Simulation summary

Ta4NbWCN5 [Pm]; PET-OMat-S (machine-learned potential); E_form -0.93 eV/atom
NiNb2S5 [Cmcm, No. 63], two-dimensional crystal, 1 layer; GGA-PBE (remark: doubtful: it includes the strain energy of another functional's geometry); E_form -0.96 eV/atom